isolated neutral Re–Tl atom pair, lowest electronic state found, classical scattering by the repulsive part of the potential, Re striking Tl at rest, by laboratory energy by scalar-relativistic r2SCAN (remark: not checked against measurements) -> nuclear stopping cross section at 191 eV 567 eV Å², nuclear stopping cross section at 573 eV 1110 eV Å², nuclear stopping cross section at 1911 eV 2190 eV Å², nuclear stopping cross section at 5733 eV 3830 eV Å²